formula & system & functional & remark & C_Q(¹⁷O) [MHz] & ηQ \\
\hline
InGaZnO₄ with an amorphous structure & O atom (bonded to 2 In and 1 Ga at 1.83 to 2.18 Å), defect-free quenched configuration #6 & r2SCAN & such values missed their lab check; a learned potential made the glass & 5.43 & 0.35 \\